Calculated properties

1. monoclinic HfO2 [P21/c], C on O's site next to a vacancy of O, charge +1, spin 1/2, on the O site with 4 Hf at a mean 2.20 Å and the O site with 3 Hf at a mean 2.08 Å, about C1 symmetry, nucleus: O with 3 Hf at 2.05 to 2.12 Å, 4.4 Å from the atom with the most spin: HSE06 (remark: this charge is never the stable one) isotropic ¹⁷O HFCC -10.5 MHz, anisotropic part b of the ¹⁷O hyperfine interaction (A∥ = a_iso + 2b) -2.78 MHz, ¹⁷O quadrupolar coupling constant C_Q -1.07 MHz, η_EFG 0.53, local spin population from Voronoi analysis 0.016 electrons, integrated s spin density inside the atomic PAW sphere 0.001 electrons
2. alpha-quartz SiO2 [P3221], Zn on Si's site, charge -1, spin 1/2, about C2 symmetry, nucleus: O with 2 Si at 1.60 to 1.62 Å, 2.59 Å from the atom with the most spin, mean of 2 alike: HSE06 isotropic ¹⁷O HFCC -5.44 MHz, anisotropic part b of the ¹⁷O hyperfine interaction (A∥ = a_iso + 2b) -1.89 MHz, ¹⁷O quadrupolar coupling constant C_Q -5.27 MHz, η_EFG 0.21, local spin population from Voronoi analysis 0.010 electrons, integrated s spin density inside the atomic PAW sphere 0.001 electrons